Simulation summary

HNMe2 on bare IrO₂(110), not dissociated, surface concentration 0.83E14 cm-2 | rev-vdW-DF2 (remark: the thin slab distorts) | shortest bond from adsorbate N to surface Ir: 2.12 Å